DFT results

[optB88-vdW//rev-vdW-DF2] reaction Ru(PhEt)(chd)* + O* → Ru(PhEt)* + cyclo[CH(O)CH2CH2CHCHCH]* on Ru(10-15), PhEt: ethylbenzene, chd: 1,3-cyclohexadiene (remark: the same calculation in rev-vdW-DF2 missed its lab check; a bond is so stretched that an adsorbate may be little more than its pieces; the barrier may be far too high, as the path may not begin at the reactant's lowest pose; the path may not begin at the reactant's pose; DFT didn't follow the whole path): activation barrier with respect to the separately adsorbed reactants = 3.28 eV
[r2SCAN+rVV10//rev-vdW-DF2] the reaction Rh(CH2CHCHCH2)(Cp)* + H* → Rh(CH2CHCHCH2)* + CpH* on Rh(211) (remark: the same calculation in rev-vdW-DF2 missed its lab check; the path may rise further; only an estimate, as no saddle converged; the slab's lower magnetic state isn't used): activation barrier with respect to the separately adsorbed reactants = 2.09 eV